SiH3Cl* on Si-terminated CoSi2(111) precovered by CO* at 3.6 nm⁻², surface cell area 1.12 nm² / rev-vdW-DF2 / Si–H bond length in the adsorbate: 1.49 Å / Si–Cl bond length in the adsorbate: 2.08 Å
SiH3Cl adsorbed on Si-terminated NiSi2(111) precovered with 5.2 CH2CHCH2 per nm², 1.15 nm² cell / rev-vdW-DF2 (remark: the surface itself rearranges; the layer has a lower arrangement that the search missed; the search may have missed a lower arrangement of the layer) / Si–H bond length in the adsorbate: 1.49 Å / Si–Cl bond length in the adsorbate: 2.07 Å